| Compound | Case | Theory | Remark | Result |
|---|---|---|---|---|
| Al at the Σ5 (210)[001] symmetric tilt grain boundary in bcc Mo | substituting for Mo, 1.13 solute atoms per nm² | r²SCAN + Landauer transport | this method missed its lab check on pure metals' clean boundaries; may not be converged | specific resistance added to the clean boundary's 0.017 fΩ m²; specific resistance 0.963 fΩ m²; mean electron reflection probability 53.9 %; Landauer conductance per area 0.5592 ×10¹⁵ S/m² |
| F at the asymmetric 52.2° grain boundary (3 -4 0)/(2 -11 10) (Σ75) in fcc Cu | lowest-energy structure located, 8.34 solutes per nm² | LAK + Landauer transport | the same calculation in r2SCAN missed its lab check on pure metals' clean boundaries; the solute changed the boundary's structure | specific resistance added to the clean boundary's 1.001 fΩ m²; specific resistance 1.20 fΩ m²; mean electron reflection probability 58.4 %; Landauer conductance per area 0.4853 ×10¹⁵ S/m² |
| interstitial C at the asymmetric 86° grain boundary (8 -9 1 5)/(4 -3 -1 -15) in hcp Ru | site ranked 44 of 84 from the most stable by a learned potential, 0.97 solute atoms per nm² | r²SCAN + Landauer transport | this method missed its lab check on pure metals' clean boundaries | specific resistance added to the clean boundary's 0.027 fΩ m²; specific resistance 0.841 fΩ m²; mean electron reflection probability (incident from the (8 -9 1 5) grain) 55.1 %; mean electron reflection probability (incident from the (4 -3 -1 -15) grain) 60.9 %; Landauer conductance per area 0.6893 ×10¹⁵ S/m² |